Computed values

ωB97X-D3(BJ) predicts that the gas-phase protolysis TaH2Cp2(OH) + H2O → TaHCp2(OH)2 + H2 has an activation entropy ΔS‡ at 298 K and 1 bar for the singlet pathway from isolated reactants of -147.1 J/(mol K) and a ΔZPE‡ (singlet, relative to separated reactants) of -2.8 kJ mol⁻¹.
DFT (r2SCAN) predicts that cubic ZnS (F-43m) with Br on 3.12% of the S sites (8.0×10²⁰ cm⁻³) (periodic array of neutral dopants, at the undoped r2SCAN lattice, no spin-orbit coupling) (remark: the same calculation in HSE06 missed its lab check; the Fermi level is uncertain; the sampled k-points may miss some valleys) has a Fermi energy measured from the top of the valence band of 3.695 eV and an optical band gap widening of 1.096 eV.
RPBE on rescaled r2SCAN geometries predicts that an extra O atom in amorphous NbN (in one cell, at the highest saddle of the easiest endless path, with nearby atoms Nb 1.97, Nb 2.06, Nb 2.10, Nb 2.35 Å away, without zero-point energy) (remark: not checked against measurements; a most stable site has a host atom moved to another place, and a lower one may have been missed; for H in metallic glasses such barriers are mostly above the measured ones; a learned potential made the glass) has a diffusion energy barrier of 2.58 eV.
CCSD(T)//ωB97X-D3(BJ) gives ion-pair production in the gas phase (e + Ge(GeH3)Cl3 → Ge(GeH3)Cl2⁺ + Cl⁻ + e) (remark: not checked against measurements) an Eth (thermochemical, 0 K) of 7.85 eV.
RPBE//rev-vdW-DF2 predicts that W(CH3)2(CH)* → W(CH3)(CH)* + CH3* on W(110) (remark: an earlier saddle may be higher) has a reaction barrier measured from the adsorbed reactant of 0.60 eV.
DFT (r2SCAN) gives an O atom (bonded to 3 In; 3.04 Å from the defect) at an O vacancy holding two H (charge 0; as two H on metals; the missing O was bonded to 3 In; nearest metals In at 2.2 Å, In at 2.3 Å, In at 2.4 Å, In at 3.2 Å and In at 3.2 Å) in amorphous In2O3 (remark: not checked against measurements; a learned potential made the glass; with the core hole its sign may differ) an initial-state O 1s core-level shift (CLS) from the mean O binding energy in the defect-free film of -0.85 eV and a ΔEB(O 1s, initial state) with respect to the same site in the defect-free cell of -0.22 eV.
G0W0@ωB97X-D3(BJ)//ωB97X-D3(BJ) gives gaseous BCl(NH3) (name: amminechloroboron) an EB of occupied level 1 (numbered from the HOMO, degenerate levels grouped) of 7.3 eV, an EB of occupied level 2 (numbered from the HOMO, degenerate levels grouped) of 11.7 eV, an EB of occupied level 3 (numbered from the HOMO, degenerate levels grouped) of 12.0 eV, an EB of occupied level 4 (numbered from the HOMO, degenerate levels grouped) of 13.8 eV, an EB of occupied level 5 (numbered from the HOMO, degenerate levels grouped) of 17.4 eV and an EB of occupied level 6 (numbered from the HOMO, degenerate levels grouped) of 19.3 eV.
PBEsol on r2SCAN geometries gives dissolved La in RhSi (Pnma) (rich limits set by the pure elements or spontaneous vacancies, ignoring other compounds) (remark: the same calculation in r2SCAN missed its lab check; may not be converged with the cell's size; this route is in doubt) a Rh-rich equilibrium activation enthalpy of diffusion via V_Si, with its most stable site as the zero of energy of 1.76 eV and an equilibrium activation energy for diffusion by the Si vacancy mechanism, relative to its most stable site (Si-rich limit) of 4.98 eV.
r2SCAN+rVV10 on rev-vdW-DF2 geometries predicts that an ordered monolayer of the phosphonic acid C12H27O3P (R-PO(OH)2 → RPO3* + H2, R = dodecyl) on clean Rh(111) single-crystal surface (remark: not checked against measurements; a small difference, which magnifies errors) has a ΔE_rxn per additional molecule for a coverage change from 3.22 to 4.02 nm⁻² (exothermic if negative) of -2.3 eV and a ΔE_rxn per additional molecule for a coverage change from 4.02 to 4.60 nm⁻² (exothermic if negative) of -1.5 eV.
ωB97X-D3(BJ) predicts that the gas-phase ligand exchange Ru(CH3)Cp(CO)2 + Zn(C2H5)2 → Ru(C2H5)Cp(CO)2 + Zn(C2H5)(CH3) has a S(products) − S(reactants) at 298 K and 1 bar of 2.2 J/(mol K) and a zero-point vibrational energy contribution to the heat of reaction of -0.7 kJ mol⁻¹.
LAK on r2SCAN geometries gives an O atom (bonded to 2 Ga and 2 Zn; 3.98 Å from the defect) at an O vacancy holding two H (charge +2; as one H on metal and a hydroxyl; the missing O was bonded to 2 Ga and 1 Zn; nearest metals Ga at 1.5 Å, Zn at 2.4 Å, Ga at 2.5 Å, Zn at 3.1 Å and Zn at 3.3 Å) in amorphous Ga-Zn-O with Ga:Zn = 1:1 (remark: such values missed their lab check; a learned potential made the glass; the sign means little, as η is near 1) a ¹⁷O C_Q of 2.00 MHz.
DFT (r2SCAN) gives substitutional Si on the C site at the C-core 90° Shockley partial in SiC (F-43m, #216) (Burgers vector 1/6⟨112⟩, line along ⟨110⟩, glide plane (111), core structure: glide set, with the double-period reconstruction, one defect per 12.3 Å of line) a nearest-neighbour distance of Si in the bulk, charge state 0 of 2.15 Å, a Löwdin charge of Si in the bulk, charge state 0 of -0.18 e and a defect-induced volume change upon relaxation in the bulk, charge 0 of 15.8 Å^3.
ωB97M-V/C-PCM//B3LYP-D4 predicts that the breaking of the Si-O bond in a cluster model of SiO2, Si(OH)2F-OSiH3, by H3PO4 with H3O⁺ participation in the aqueous phase (3 extra explicit H2O, [preassociated etchant] = 1 M, associative mechanism) (remark: this method missed its lab check) has a ΔG‡ at 25 °C (maximum rise in G from the reactants or any prior minimum) of 79.5 kJ mol⁻¹ and a log10 of the per-bond transition state theory rate in s⁻¹ at 25 °C with 1 M preformed etchant complex of -1.1.
DFT (r2SCAN) predicts that a Zn atom (bonded to 4 O; to 5 O without the defect; 3.02 Å from the defect) at interstitial H (charge -1; as a hydroxyl; nearest metals Zn at 2.4 Å, Zn at 2.5 Å, In at 2.9 Å, Zn at 3.0 Å and In at 3.1 Å) in amorphous In-Zn oxide (In:Zn = 1:2) (remark: such values missed their lab check; a learned potential made the glass; it may ionize in a larger cell; metals trap two of the electrons, and in HSE06 such forms are almost never as stable as charge +1; includes a lasting rearrangement of the glass) has a ⁶⁷Zn NMR quadrupolar coupling parameter C_Q of 28.5 MHz and a ηQ of 0.34.
DFT (r2SCAN) predicts that a Ga atom (bonded to 4 O; 3.31 Å from the defect) at an O vacancy holding one H (charge +1; as H on metal; the missing O was bonded to 2 In, 1 Ga and 1 Zn; nearest metals Ga at 1.9 Å, Zn at 2.1 Å, In at 2.3 Å, In at 2.7 Å and In at 3.2 Å) in amorphous multicomponent oxide with In, Ga and Zn cations in a mole ratio of 3:2:1 (remark: such values missed their lab check; a learned potential made the glass; the sign means little, as η is near 1) has a NQCC C_Q for Ga-71 of 18.8 MHz and a ηQ of 0.95.
DFT (r2SCAN) predicts that polar orthorhombic (Pca21) ZrO2 with Y on 6.25% of the cation sites and W on 3.12% of the cation sites (fully relaxed, one Zr29Y2WO64 SQS, uniform shift-across (SA) switching path through Pbcm, O passing through the cation planes) (remark: not checked against measurements) has a barrier height for polarization switching of 141.6 meV per formula unit, an end-point energy difference of the switching path (final minus initial) at fixed dopant arrangement of 0.8 meV per formula unit and a spontaneous polarisation along c, taken as half the switched charge of 68.5 μC/cm2.
DFT (PBEsol) predicts that the band of the symmetric C-H stretch of CH3 bonded to O (one mode per cell) at the reacting site after the step O-HfCl3* + MeOH → O-HfCl2(OMe)* + HCl (earlier: HfCl4 binds at O-H and loses Cl as HCl) on α-cristobalite SiO2(101) slab bearing 4.9 single silanols (≡Si-OH) per square nanometer of surface (cell area 1.6 nm²) (remark: not checked against measurements; the product may have lower forms; rough, from few k-points) has an IR intensity per cell summed over both in-plane directions of 52 km/mol.
r2SCAN+rVV10 predicts that a C atom (bonded to 2 H, N and C; C-N 1.45 Å, C-C 1.53 Å) of intact adsorbed Hf(NEtMe)4 on pristine TiN (100) facet (adsorbate coverage of 0.56 per nm²) has a shortest C-H bond distance of 1.09 Å, a largest bond length d(C–H) of 1.11 Å and a vertical distance above the highest heavy atom of the adsorbate-free surface of 5.4 Å.
r2SCAN on HSE06 geometries gives the O_{i}-Si_{Zr} associate in baddeleyite (ZrO2) (q = +1, S = 1/2, approximately C1 symmetry) a spin population summed over all O atoms of 1.01 electrons, a spin population summed over all Si atoms of -0.01 electrons and a spin population summed over all Zr atoms of 0.00 electrons.
HISS predicts that the Zn_{Si}-S_{Si} associate in diamond cubic Si (μ_tot(q = +1) = 1 μB, μ_tot(q = 0) = 0 μB) (remark: such barriers missed their lab check, and real ones can be far lower) has a Marcus barrier for electron capture in charge state +1 of 1.69 eV, a classical hole trapping barrier from configuration-coordinate potential energy curves, defect charge 0 before capture of 0.00 eV and a Marcus barrier height for hole trapping at the defect with charge 0 of 0.00 eV.
HSE06 on r2SCAN geometries predicts that a single Ni impurity atom in glassy SiOₓ with x = 1.75 (+2 charge state, Fermi level at the middle of the gap, averaged over supercells using the most stable site in each) (remark: not checked against measurements; the glass is a bond-switching model) has a solution energy relative to an isolated Ni atom of 1.04 eV.
HISS predicts that a Si DB with three C nearest neighbours near the interface of SiO2/4H-SiC, polar faces (0.8 Å into the 4H-SiC from interface 1, the Si face, (0001), of 4H-SiC against SiO2, total charge 0, reaction: among the atoms of Si-H + H2S, a step that breaks Si-H and S-H and forms Si-H, Si-S and O-H) (remark: one path at one site in one model; a more direct path may be much lower; not checked against measurements) has an Ea,fwd of 1.66 eV and an Ea,rev of 0.62 eV.
r2SCAN+rVV10 predicts that the reaction N2H4(g) + CH3* → N2H3* + CH4(g) (exchange with a surface group; the molecule's H atom bonds to the surface group's C atom, and the rest of the molecule stays on the surface) at a surface In atom on otherwise H-terminated InN(0001) (H on 3 of every 4 surface atoms, including a neighbouring In, 1.30 nm² slab cell) has a transition-state Bader charge of the reacting In atom of 1.55 e, a transition-state Bader charge of the reacting C atom of -0.46 e, a transition-state Bader charge of the reacting N atom of -0.84 e and a transition-state Bader charge of the reacting H atom of 0.34 e.
DFT (r2SCAN) gives an O atom (bonded to 3 In; 3.12 Å from the defect) at an O vacancy with one H 3.7 Å away (charge -1; as H on metal; the missing O was bonded to 1 In and 2 Ga; the metals nearest to the vacant site are In at 1.5 Å, In at 2.0 Å, In at 2.4 Å, In at 3.3 Å and Ga at 3.3 Å) in amorphous In-Ga oxide (In:Ga = 1:1) (remark: not checked against measurements; a learned potential made the glass; it may ionize in a larger cell; metals trap two of the electrons, and in HSE06 such forms are almost never as stable as charge +1; without the cell's charged background, about 0.2 eV higher per unit of positive charge; with the core hole its sign may differ) an initial-state O 1s core-level shift (CLS) from the mean O binding energy in the defect-free film of -0.49 eV and a ΔEB(O 1s, initial state) with respect to the same site in the defect-free cell of -0.05 eV.